Simulation summary

1. H adsorbed on the Ir(211) surface with 1.6 preadsorbed EtCp ligands per nm², surface cell area 1.82 nm²: rev-vdW-DF2 (remark: this method missed its lab check on clean surfaces; the clean surface's cell may differ in width) weakening of adsorption relative to the clean surface (positive if weaker) 0.00 eV
2. Ti(N(CH3)2)2Cl2 adsorbed on Al-terminated γ-TiAl(110) precovered with 5.8 C2H5 per nm², 1.37 nm² cell: optB88-vdW//rev-vdW-DF2 (remark: the same calculation in rev-vdW-DF2 missed its lab check on clean surfaces; the surface itself rearranges; may include a further rebuilding of the surface; it binds differently on the clean surface) weakening of adsorption relative to the clean surface (positive if weaker) 1.60 eV
3. atomic O adsorbed on Ru(10-15) precovered with 0.6 cymene per nm², 1.69 nm² cell, cymene: p-cymene: rev-vdW-DF2 (remark: this method missed its lab check on clean surfaces; the search may have missed a lower arrangement of the layer; the clean surface's cell may differ in width) weakening of adsorption relative to the clean surface (positive if weaker) -0.03 eV
4. Al(CH3CH(CH2)CH3)3 adsorbed on Al-terminated RuAl(100) precovered with 1.9 acac per nm², 1.61 nm² cell, acac: acetylacetonate: optB88-vdW//rev-vdW-DF2 (remark: the same calculation in rev-vdW-DF2 missed its lab check on clean surfaces; it binds differently on the clean surface) weakening of adsorption relative to the clean surface (positive if weaker) -0.45 eV
5. NH2 adsorbed on Mo(110) precovered with 1.1 PhMe per nm², surface cell area 1.75 nm²: RPBE//rev-vdW-DF2 (remark: the same calculation in rev-vdW-DF2 missed its lab check on clean surfaces; the clean surface's cell may differ in width) weakening of adsorption relative to the clean surface (positive if weaker) 0.08 eV
6. HF adsorbed on Rh(111) precovered with 9.9 F per nm², 1.01 nm² cell: r2SCAN+rVV10//rev-vdW-DF2 (remark: the same calculation in rev-vdW-DF2 missed its lab check on clean surfaces; an adsorbed state may be short-lived; the slab's lower magnetic state isn't used; it binds differently on the clean surface) weakening of adsorption relative to the clean surface (positive if weaker) -0.67 eV
7. HBr on Si-terminated Mo<sub>3</sub>Si(110) with 7.4 Br atoms per nm² preadsorbed, surface cell area 1.35 nm²: optB88-vdW//rev-vdW-DF2 (remark: the same calculation in rev-vdW-DF2 missed its lab check on clean surfaces; an adsorbed state may be short-lived; it binds differently on the clean surface) weakening of adsorption relative to the clean surface (positive if weaker) 0.08 eV
8. Co(iPr-dad)2 adsorbed on Co/Si-terminated CoSi(100) precovered with 5.1 Cl per nm², 1.56 nm² cell, iPr-dad: 1,4-diisopropyl-1,4-diazabutadiene: RPBE//rev-vdW-DF2 (remark: the same calculation in rev-vdW-DF2 missed its lab check on clean surfaces; it binds differently on the clean surface) weakening of adsorption relative to the clean surface (positive if weaker) -0.21 eV
9. Al(C<sub>2</sub>H<sub>5</sub>)<sub>3</sub> adsorbate on Al/Ni-terminated NiAl(110) with a preadsorbed dmap density of 2.4 nm⁻², 1.64 nm² cell, dmap: 1-dimethylamino-2-propoxide: r2SCAN+rVV10//rev-vdW-DF2 (remark: the same calculation in rev-vdW-DF2 missed its lab check on clean surfaces; it may split as it lands; the layer has a lower arrangement that the search missed; the clean surface's cell may differ in width; it binds differently on the clean surface) weakening of adsorption relative to the clean surface (positive if weaker) 0.82 eV
10. Si<sub>2</sub>Cl<sub>6</sub> adsorbate on the Si-terminated (111) surface of CoSi<sub>2</sub> precovered with 3.4 C₅H₅ per nm², surface cell area 1.49 nm²: rev-vdW-DF2 (remark: this method missed its lab check on clean surfaces; the search may have missed a lower arrangement of the layer; the clean surface's cell may differ in width) weakening of adsorption relative to the clean surface (positive if weaker) -0.06 eV
11. SiH<sub>2</sub>CH<sub>3</sub> on Si-terminated tetragonal WSi<sub>2</sub>(112) with 4.0 N(CH<sub>3</sub>)<sub>2</sub> nm⁻² preadsorbed, surface cell area 1.24 nm²: optB88-vdW//rev-vdW-DF2 (remark: the same calculation in rev-vdW-DF2 missed its lab check on clean surfaces; an adsorbed state may be short-lived) weakening of adsorption relative to the clean surface (positive if weaker) 0.48 eV
12. SiCl<sub>4</sub> on NiSi(111) with mixed Ni/Si termination and an iPr-amd precoverage of 1.3 per nm², 1.54 nm² cell, iPr-amd: N,N'-diisopropylacetamidinate: rev-vdW-DF2 (remark: this method missed its lab check on clean surfaces; the clean surface's cell may differ in width) weakening of adsorption relative to the clean surface (positive if weaker) -0.06 eV
13. SiH<sub>2</sub>Cl<sub>2</sub> on Si-terminated NbSi<sub>2</sub>(10-12) with 16.3 F atoms per nm² preadsorbed, surface cell area 1.53 nm²: rev-vdW-DF2 (remark: this method missed its lab check on clean surfaces; the surface itself rearranges; the layer rearranges into a lower form than its reference; it may split as it lands; an adsorbed state may be short-lived; may include a further rebuilding of the surface; it binds differently on the clean surface) weakening of adsorption relative to the clean surface (positive if weaker) 0.56 eV
14. atomic H adsorbed on Si-terminated C54-TiSi2(111) precovered with 1.7 C6H6 per nm², 1.82 nm² cell: RPBE//rev-vdW-DF2 (remark: the same calculation in rev-vdW-DF2 missed its lab check on clean surfaces; the clean surface's cell may differ in width) weakening of adsorption relative to the clean surface (positive if weaker) -0.07 eV
15. Al(CH<sub>3</sub>)<sub>2</sub>Cl on Al/Ir-terminated IrAl(110) in the presence of preadsorbed CH<sub>3</sub> (7.8 × 10¹⁴ cm⁻²), surface cell area 1.02 nm²: optB88-vdW//rev-vdW-DF2 (remark: the same calculation in rev-vdW-DF2 missed its lab check on clean surfaces; it binds differently on the clean surface) weakening of adsorption relative to the clean surface (positive if weaker) 1.18 eV
16. Al(CH3)2Cl adsorbed on Al/Sc-terminated Al3Sc(111) precovered with 8.6 Cl per nm², 1.16 nm² cell: rev-vdW-DF2 (remark: this method missed its lab check on clean surfaces; an adsorbed state may be short-lived; it binds differently on the clean surface) weakening of adsorption relative to the clean surface (positive if weaker) 1.05 eV
17. adsorbed Si<sub>3</sub>H<sub>8</sub> on the silicon-terminated (10-12) surface of TaSi<sub>2</sub> already bearing 3.9 N(CH<sub>3</sub>)<sub>2</sub> per square nanometer, surface cell area 1.53 nm²: r2SCAN+rVV10//rev-vdW-DF2 (remark: the same calculation in rev-vdW-DF2 missed its lab check on clean surfaces; an adsorbed state may be short-lived; it may split as it lands; it binds differently on the clean surface) weakening of adsorption relative to the clean surface (positive if weaker) 0.78 eV